First-principles data

At the r2SCAN level, CaPt6B3 in Cm shows an Im ε_inter at ħω = 0.5 eV of 67, an Im ε_inter at ħω = 0.75 eV of 72, an Im ε_inter at ħω = 1 eV of 46, an Im ε_inter at ħω = 1.25 eV of 38, an Im ε_inter at ħω = 1.5 eV of 31 and an Im ε_inter at ħω = 2 eV of 21.
According to r2SCAN, Mg3Pd7Si4 in C2/m has an Im ε_inter at ħω = 0.5 eV of 61, an Im ε_inter at ħω = 0.75 eV of 49, an Im ε_inter at ħω = 1 eV of 44, an Im ε_inter at ħω = 1.25 eV of 35, an Im ε_inter at ħω = 1.5 eV of 26 and an Im ε_inter at ħω = 2 eV of 18.
According to r2SCAN, Ag2Zn4Ga in C2/m has an Im ε_inter at ħω = 3 eV of 13 and an Im ε_inter at ħω = 5 eV of 2.9.
At the r2SCAN level, Sc3NiPd in P2_1/m shows an Im ε_inter at ħω = 0.5 eV of 70, an Im ε_inter at ħω = 0.75 eV of 38, an Im ε_inter at ħω = 1 eV of 30, an Im ε_inter at ħω = 1.25 eV of 25, an Im ε_inter at ħω = 1.5 eV of 20 and an Im ε_inter at ħω = 2 eV of 15.
According to r2SCAN, BaNi2Zn3 in Cmcm has an Im ε_inter at ħω = 3 eV of 10 and an Im ε_inter at ħω = 5 eV of 5.8.
At the r2SCAN level, Ni12As5 in I4/m shows an Im ε_inter at ħω = 3 eV of 9.9 and an Im ε_inter at ħω = 5 eV of 6.6.
At the r2SCAN level, La2Ir3ZnSb4 in P-4m2 shows an Im ε_inter at ħω = 0.5 eV of 47, an Im ε_inter at ħω = 0.75 eV of 29, an Im ε_inter at ħω = 1 eV of 20, an Im ε_inter at ħω = 1.25 eV of 17, an Im ε_inter at ħω = 1.5 eV of 14 and an Im ε_inter at ħω = 2 eV of 14.
At the r2SCAN level, BaPdTlPb in Cmc2_1 shows an Im ε_inter at ħω = 3 eV of 13 and an Im ε_inter at ħω = 5 eV of 5.5.
According to r2SCAN, MgAg3Ga3 in R-3 has an Im ε_inter at ħω = 0.5 eV of 54, an Im ε_inter at ħω = 0.75 eV of 19, an Im ε_inter at ħω = 1 eV of 17, an Im ε_inter at ħω = 1.25 eV of 17, an Im ε_inter at ħω = 1.5 eV of 22 and an Im ε_inter at ħω = 2 eV of 31.
According to r2SCAN, NiAuGa4 in P4/mmm has an Im ε_inter at ħω = 0.5 eV of 49, an Im ε_inter at ħω = 0.75 eV of 49, an Im ε_inter at ħω = 1 eV of 36, an Im ε_inter at ħω = 1.25 eV of 23, an Im ε_inter at ħω = 1.5 eV of 14 and an Im ε_inter at ħω = 2 eV of 15.
According to r2SCAN+rVV10, CsTl2Bi in Pmmn has an Im ε_inter at ħω = 3 eV of 18 and an Im ε_inter at ħω = 5 eV of 2.9.
At the r2SCAN level, TaIrAu in Imm2 shows an Im ε_inter at ħω = 0.5 eV of 6.2, an Im ε_inter at ħω = 0.75 eV of 18, an Im ε_inter at ħω = 1 eV of 19, an Im ε_inter at ħω = 1.25 eV of 19, an Im ε_inter at ħω = 1.5 eV of 21 and an Im ε_inter at ħω = 2 eV of 18.
According to r2SCAN, Y2MgIr3Ge4 in P-4m2 has an Im ε_inter at ħω = 0.5 eV of 69, an Im ε_inter at ħω = 0.75 eV of 47, an Im ε_inter at ħω = 1 eV of 36, an Im ε_inter at ħω = 1.25 eV of 24, an Im ε_inter at ħω = 1.5 eV of 18 and an Im ε_inter at ħω = 2 eV of 12.
At the r2SCAN level, ScRh4Sn3 in I4/mmm shows an Im ε_inter at ħω = 0.5 eV of 73, an Im ε_inter at ħω = 0.75 eV of 60, an Im ε_inter at ħω = 1 eV of 28, an Im ε_inter at ħω = 1.25 eV of 20, an Im ε_inter at ħω = 1.5 eV of 16 and an Im ε_inter at ħω = 2 eV of 15.
According to r2SCAN, LaMgAu4Sn2 in R-3m has an Im ε_inter at ħω = 0.5 eV of 99, an Im ε_inter at ħω = 0.75 eV of 74, an Im ε_inter at ħω = 1 eV of 50, an Im ε_inter at ħω = 1.25 eV of 38, an Im ε_inter at ħω = 1.5 eV of 27 and an Im ε_inter at ħω = 2 eV of 21.
According to r2SCAN, CaPdGe2 in Immm has an Im ε_inter at ħω = 3 eV of 10 and an Im ε_inter at ħω = 5 eV of 7.1.